DFT results

Y6IrZn5 (Cmmm); r²SCAN; absorption of a small sphere in water (400 to 700 nm): 17 μm²/μm³; absorption of a small sphere in water (700 to 1350 nm): 7.2 μm²/μm³
Cs3Sm2TbSe6 (C2/m); r²SCAN+rVV10; mean electron mass: 0.48 m_e